crystal; space group; system; method; remark; vertical luminescence energy for conduction-band electron capture, initial defect charge 0 [eV]; vertical absorption energy for exciting an electron from the defect at charge -1 to the conduction band [eV]; Eem for hole capture at q = -1 (vertical, if radiative) [eV]; vertical photoionization energy for hole emission from charge state 0 [eV]
4H-SiC; No. 186; complex of a Mg-for-Si substitution and a Ti-for-Si substitution (Mg_Si–Ti_Si), on the quasi-cubic site of Si and the quasi-cubic site of Si, net spin 2 μB at charge 0 and 1 μB at charge -1; HISS; "the spin is unsure; such values missed their lab check"; 2.36; 3.23; 0.45; 1.32